DFT results

## CuInLa2Si2 (space group P-6m2)
vdW-DF3-opt2 results
electronic DOS in a window of about ±0.2 eV centered on the Fermi energy: 0.681 states/eV per atom

## Cu2NiSc3 (space group Cmmm)
DFT (LDA) results
electronic DOS in a window of about ±0.2 eV centered on the Fermi energy: 0.702 states/eV per atom